Simulation summary

According to ωB97M-V/SMD//B3LYP-D4, the transition state in the aqueous oxidation of the Ge-H bond of Ge(GeH3)(SiH3)2-H (a cluster model of SiGe) by peracetic acid (3 further explicit waters, etchant at 1 mol/L, one-step oxidation; at this point: Ge-O forms, H-O forms, Ge-H breaks and O-O breaks) (remark: probably too high, as this functional overestimates saddles with a long O-O bond) has a Ge-H Wiberg bond order (bond to the leaving group) of 0.68, an intrinsic atomic orbital charge on the central Ge of -0.04 e, an intrinsic atomic orbital charge on the leaving H of 0.03 e and a Ge-O Wiberg bond order (forming bond) of 0.11.
At the ωB97M-V/SMD//B3LYP-D4 level, the transition state in the aqueous oxidation of the Ge-H bond of GeH3-H by H2O2 with HF (3 further explicit waters, etchant at 1 mol/L, its parts already together, one-step oxidation; at this point: Ge-O forms, H-O forms, Ge-H breaks and O-O breaks) (remark: probably too high, as this functional overestimates saddles with a long O-O bond) shows a Ge-H Wiberg bond order (bond to the leaving group) of 0.63, an intrinsic atomic orbital charge on the central Ge of 0.49 e, an intrinsic atomic orbital charge on the leaving H of 0.02 e and a Ge-O Wiberg bond order (forming bond) of 0.13.
According to ωB97M-V/SMD//B3LYP-D4, the transition state in the aqueous cleavage of the Ge-H bond of Ge(SiH3)3-H (a cluster model of SiGe) by HF2⁻ with NH4⁺ (3 further explicit waters, etchant at 1 mol/L, its parts already together, direct path with no adduct; at this point: 2 Ge-F bonds form, Ge-H breaks and H transfer) has a Ge-H Wiberg bond order (bond to the leaving group) of 0.31, an intrinsic atomic orbital charge on the central Ge of 0.19 e and an intrinsic atomic orbital charge on the leaving H of -0.23 e.
At the ωB97M-V/SMD//B3LYP-D4 level, the first transition state in the aqueous cleavage of the Ge-H bond of GeH2(GeH3)-H (a cluster model of germanium) by NH2O⁻ (3 further explicit waters, etchant at 1 mol/L, associative path; at this point: Ge-O forms and H transfer) shows a Ge-H Wiberg bond order (bond to the leaving group) of 0.89, an intrinsic atomic orbital charge on the central Ge of 0.48 e, an intrinsic atomic orbital charge on the leaving H of -0.14 e and a Ge-O Wiberg bond order (forming bond) of 0.35.
At the ωB97M-V/SMD//B3LYP-D4 level, the second transition state in the aqueous oxidation of the Ge-H bond of Ge(GeH3)(OH)2-H (a cluster model of germanium) by H2O2 (3 further explicit waters, etchant at 1 mol/L, multistep oxidation; at this point: H-O forms, Ge-H breaks and O-O breaks) shows a Ge-H Wiberg bond order (bond to the leaving group) of 0.66, an intrinsic atomic orbital charge on the central Ge of 1.10 e and an intrinsic atomic orbital charge on the leaving H of -0.05 e.